compound, system, method, remark, result
"hydroxylated wurtzite ZnO(0001), with 5.6 bridging OH per nm²", "surface Zn atom (bonded to 3 O, and to O of the adsorbate; 1.4 Å below the adsorbate-free surface's top heavy atom) beside the adsorbed product of the step O-GaMe2* + H2O → O-GaMe(OH)* + CH4 (earlier: GaMe3 binds at O-H and loses Me as CH4), coverage 0.92 per nm²", HSE06 ΔSCF on r2SCAN+rVV10 geometries, "its lab check passed, but had no case like this; the slab has an unscreened polarization field; the slab's own field lowers the top's lines by roughly 0.2 eV against the substrate's; the product may have lower forms", Zn 2p3/2 chemical shift referenced to the substrate's own Zn 2p3/2 line -0.01 eV
adsorbate-free Cu(110), "Zn atom (in C2H5Zn; bonded to C, and to 5 Cu of the surface) of the adsorbed product of the step ZnEt2 → ZnEt* + Et*, adsorbate coverage of 0.93 per nm²", PBEsol ΔSCF on r2SCAN+rVV10 geometries, not checked against measurements; the product may have lower forms, work-function-corrected Zn 2p3/2 core-level shift relative to Zn bonded to 2 C in gaseous ZnEt2 (adsorbate-free surface Φ added) -2.74 eV
"hydroxylated monoclinic HfO₂(-111) slab carrying 2.3 terminal OH groups, 2.3 bridging OH groups and 2.3 H₂O molecules per square nanometer of surface", "Zn atom (in C2H5Zn; bonded to C, and to 3 O of the surface) of the adsorbed product of the step O-H* + ZnEt2 → O-ZnEt* + C2H6, adsorbate coverage of 0.76 per nm²", HSE06 ΔSCF on r2SCAN+rVV10 geometries, not checked against measurements; the product may have lower forms, Zn 2p3/2 CLS relative to Zn with 2 C neighbors in gaseous Zn(C2H5)2 -2.15 eV
adsorbate-free Ru(0001), "Zn atom (bonded to 2 C, and to 2 Ru of the surface) of intact adsorbed ZnMe2, adsorbate coverage of 0.99 per nm²", PBEsol ΔSCF on r2SCAN+rVV10 geometries, "not checked against measurements; at best metastable, as a reacted form is lower", "core-level Zn 2p3/2 binding-energy shift (relative to Zn bonded to 2 C in gaseous ZnMe2, after adding the adsorbate-free surface's work function) -2.09 eV"
buckled-dimer Si₀.₅Ge₀.₅(100)p(2×2) surface without adsorbates, "Zn atom (bonded to 2 C, and to Ge of the surface) of intact adsorbed ZnEt2, adsorbate coverage of 0.82 per nm²", PBEsol ΔSCF on r2SCAN+rVV10 geometries, "not checked against measurements; one random arrangement of the alloy; at best metastable, as a reacted form is lower", Zn 2p3/2 CLS relative to Zn with 2 C neighbors in gaseous Zn(C2H5)2 -2.18 eV
α-cristobalite SiO2(101) with 4.9 single silanols per nm², "Zn atom (in C6H18SbSi2Zn; bonded to Sb, and to O of the surface) of the adsorbed product of the step O-ZnCl* + Sb(SiMe3)3 → O-Zn(Sb(SiMe3)2)* + SiMe3Cl (earlier: ZnCl2 binds at O-H and loses Cl as HCl), coverage 0.61 per nm²", r2SCAN ΔSCF on r2SCAN+rVV10 geometries, "not checked against measurements; the product may have lower forms; less sure, as electrons probably drifted into a level that the hole pulls down", Zn 2p3/2 core-level shift with respect to Zn bound to 2 Cl atoms in gaseous ZnCl₂ -2.86 eV; screening contribution to the Zn 2p3/2 binding energy shift with respect to Zn bound to 2 Cl atoms in gaseous ZnCl₂ -1.50 eV
H-terminated Ge(100)-(2×1) (one H per dimer atom), "Zn atom (in C2H5Zn; bonded to C, and to Ge of the surface) of the adsorbed product of the step Ge-H* + ZnEt2 → Ge-ZnEt* + C2H6, adsorbate coverage of 0.78 per nm²", PBEsol ΔSCF on r2SCAN+rVV10 geometries, not checked against measurements; the product may have lower forms, Zn 2p3/2 CLS relative to Zn with 2 C neighbors in gaseous Zn(C2H5)2 -1.42 eV
a-InGaZnO₄ functionalized with OH at 6.9 groups/nm², "surface Zn atom (bonded to 4 O; 2.6 Å below the adsorbate-free surface's top heavy atom) beside intact adsorbed HF, adsorbate coverage of 0.86 per nm²", r2SCAN ΔSCF on r2SCAN+rVV10 geometries, "its lab check passed, but had no case like this; one small patch, and a learned potential made the glass; the surface is metastable, as it has a lower form; at best metastable, as a reacted form is lower; a bond of the surface opens", Zn 2p3/2 chemical shift referenced to the substrate's own Zn 2p3/2 line 0.18 eV; Zn 2p3/2 BE shift from the substrate line (initial-state part only) 0.00 eV; relaxation contribution to the Zn 2p3/2 chemical shift with respect to the substrate peak 0.18 eV